Al(CH3CH(CH2)CH3)(acac) adsorbed on Al/Sc-terminated Al3Sc(111), acac: acetylacetonate by rev-vdW-DF2 → shortest bond from adsorbate Al to surface Al 2.59 Å, shortest bond from adsorbate Al to surface Sc 2.94 Å, shortest bond from adsorbate C to surface Sc 2.63 Å, shortest bond from adsorbate O to surface Sc 2.36 Å, shortest bond from adsorbate C to surface Al 2.17 Å, shortest bond from adsorbate O to surface Al 1.92 Å
AlH2 adsorbed on the (110) facet of Al3Ti with Al as the terminating layer by rev-vdW-DF2 → shortest bond from adsorbate Al to surface Al 2.65 Å, shortest bond from adsorbate Al to surface Ti 2.66 Å, shortest bond from adsorbate H to surface Al 1.73 Å, longest Al-H bond length within the adsorbate 1.83 Å
AlH3Cl adsorbed on the (100) facet of RuAl with Al as the terminating layer by rev-vdW-DF2 → shortest bond from adsorbate Al to surface Al 2.60 Å, shortest bond from adsorbate Al to surface Ru 2.63 Å, shortest bond from adsorbate Cl to surface Al 2.42 Å, shortest bond from adsorbate H to surface Al 1.77 Å, Al-Cl bond length within the adsorbate 2.32 Å, longest Al-H bond length within the adsorbate 1.77 Å
AlHBr adsorbed on the (110) facet of Al3Ta with Al as the terminating layer by rev-vdW-DF2 → shortest bond from adsorbate Al to surface Al 2.62 Å, shortest bond from adsorbate Al to surface Ta 2.63 Å, shortest bond from adsorbate H to surface Al 1.79 Å, Al-Br bond length within the adsorbate 2.29 Å, Al-H bond length within the adsorbate 1.76 Å
Al(CH3)2Cl adsorbed on Al-terminated θ-CuAl2(001) precovered with 15.7 Al per nm², 1.46 nm² surface supercell by rev-vdW-DF2 → shortest bond from adsorbate Al to surface Al 2.69 Å, shortest bond from adsorbate Cl to surface Al 2.31 Å, Al-C bond length within the adsorbate 1.97 Å, Al-Cl bond length within the adsorbate 2.38 Å